Co2Fe3 (#139) / HSE06 / net magnetization: 2.52 Bohr magnetons per atom
MnSe4Sn (#10), 2D form, 3L / PBEsol+SOC / net magnetization: 0.48 Bohr magnetons per atom
LiUN2 (I41/amd) / mBEEF / net magnetization: 0.25 Bohr magnetons per atom
Sn2TmZn (#129) / HISS / net magnetization: 0.27 Bohr magnetons per atom
Mg13Mn (C2/m) / PBEsol (remark: not the ground state) / net magnetization: 0.21 Bohr magnetons per atom
As2Mn3O2Sr2 (#139) / PBEsol / net magnetization: 0.79 Bohr magnetons per atom
HfS2Se2V (#6), 2D form, 2L / HISS / net magnetization: 0.20 Bohr magnetons per atom
IrMnMoSi (110) (#216), slab thickness = 8.4 Å / PBEsol (remark: doubtful) / net magnetization: 0.59 Bohr magnetons per atom
AlMn2O6, film, in (10-10) orientation,, ≈8-Å-thick layer with the outermost Mn substituted by Cr, indices in the ordered crystal's lattice basis / PBEsol / net magnetization: 0.22 Bohr magnetons per atom
CoO6Pt2 (10-10) (#162), slab thickness = 13.2 Å / HISS / net magnetization: 0.56 Bohr magnetons per atom
Co2NiPd11Sb2 (I4/mmm) / SOGGA11 / net magnetization: 0.43 Bohr magnetons per atom
melilite-type Ba2CuGe2O7 (100), slab thickness = 8.5 Å / r2SCAN / net magnetization: 0.08 Bohr magnetons per atom
NaTl2CrCl6 (P-3m1), (10-10) surface, 6.0 Å film / r2SCAN+rVV10 / net magnetization: 0.30 Bohr magnetons per atom
GaMn3 (#194) / HSE12s (remark: not the ground state; doubtful: the cells may be in different spin or electronic states, so their differences needn't come from the stated change) / net magnetization: 2.77 Bohr magnetons per atom; vs expt.: GaMn3 (D0_22, I4/mmm): saturation moment per atom = 0.1 μB
CFe2Ge2ScY (010) (#8), slab thickness = 7.7 Å / PBEsol / net magnetization: 0.17 Bohr magnetons per atom
IrO6RuSr (#149) / HSE06 (remark: doubtful) / net magnetization: 0.11 Bohr magnetons per atom
FeGaIr2PdTi2Zn (#24) / BLYP / net magnetization: 0.04 Bohr magnetons per atom
Cu4Ni4Ru (#139) / LDA (VWN) / net magnetization: 0.34 Bohr magnetons per atom
Mg4O5V (001) (#87), slab thickness = 4.2 Å / N12-SX (remark: not the ground state) / net magnetization: 0.30 Bohr magnetons per atom
Cu2FeSnS4 (I-42m) / LDA (remark: not the ground state) / net magnetization: 0.44 Bohr magnetons per atom
Co5Ni2, film, in (001) orientation,, slab thickness ca. 11 Å, Miller indices {210} referred to the underlying cubic lattice / r2SCAN / net magnetization: 1.55 Bohr magnetons per atom
IrNi5 (010) (#38), slab thickness = 3.8 Å / r2SCAN / net magnetization: 0.92 Bohr magnetons per atom
Br6CuLiRu (#146) / LDA / net magnetization: 0.21 Bohr magnetons per atom
Co8Pt (#139) / LDA / net magnetization: 1.43 Bohr magnetons per atom
F6FrOs (11-20) (#148), slab thickness = 12.1 Å / r2SCAN+D3(BJ)-ATM / net magnetization: 0.38 Bohr magnetons per atom
FeRhPdZn (F-43m) / HISS / net magnetization: 1.22 Bohr magnetons per atom
PtTe6V2 (#12) / r2SCAN+D3(BJ) / net magnetization: 0.36 Bohr magnetons per atom
FeMn2Ni4Pt (#38) / r2SCAN / net magnetization: 1.67 Bohr magnetons per atom
FeNiPt2 (#12) / HSE06 / net magnetization: 1.41 Bohr magnetons per atom
CoRh (100) (#141), slab thickness = 5.4 Å / HSE06 / net magnetization: 1.65 Bohr magnetons per atom
PtSe6TiV (#8), 2D form, 2L / rVV10 / net magnetization: 0.11 Bohr magnetons per atom
VCo (Pm-3m) / PBEsol / net magnetization: 0.91 Bohr magnetons per atom